DFT results

We ran DFT (r2SCAN) on BAsO3 (Cc) and found that its ρ is 3.20 g/cm3, its E_compound − E_competing phases is 41 meV atom⁻¹ and its E_coh per atom is 5.38 eV/atom.

We ran DFT (r2SCAN) on LaPt2Al3 (Cmcm) and found that its ρ is 8.93 g/cm3, its E_compound − E_competing phases is 65 meV atom⁻¹, its E_coh per atom is 5.41 eV/atom and its D(EF) is 0.36 per eV per atom.

We ran r2SCAN+U on KScV3O5 (Pm) and found that its ρ is 4.59 g/cm3.

We ran DFT (r2SCAN) on CsLi(N3)2 (P4/m) and found that its ρ is 2.43 g/cm3, its E_compound − E_competing phases is 59 meV atom⁻¹ and its E_coh per atom is 4.02 eV/atom.